(0001) face of alpha-quartz SiO2 bearing 9.7 geminal silanols per square nanometer, etch step (*O)2SiF2 + HF(g) + MeOH(g) → (*O)SiF3 + *OH + CH3OH(g) (HF breaking the Si-O back bond, with MeOH as the proton's relay), supercell cross-section 1.44 nm² / HSE06-D3(BJ)//r2SCAN+rVV10 (remark: r2SCAN+rVV10 missed its lab check on barriers; a higher saddle may lie on the way; a lower path may exist) / activation barrier (from the adsorbed state) 1.74 eV / transition-state energy (relative to the separated reactants) 0.33 eV / reverse barrier (from the adsorbed products) 0.70 eV / overall barrier (largest rise from any state to a later one, desorption included) 1.74 eV